Simulation summary

HSE06 gives BiCa2H2 (I4/mmm, #139) an E_form of -0.8 eV per atom.